First-principles data

With DFT (LDA), we obtain for the (010) facet of CdSb [Pbca] (4.1 Å film) an E_vac − E_CBM of 3.66 eV.
With HSE06@PBE, we obtain for a neutral Te-on-Se antisite defect (site 2 of 3) in a sheet of InSb3Se3Te3 (20-atom cell) an E_vac − E_CBM of 4.47 eV.
Calculations on the (010) facet of CdAs [Pbca] (3.9 Å film) with DFT (PBEsol) yield an E_vac − E_CBM of 3.79 eV.
With DFT (PBE), we obtain for the (010) facet of InGa3As4 [Cm] (10.2 Å film) an E_vac − E_CBM of 3.94 eV.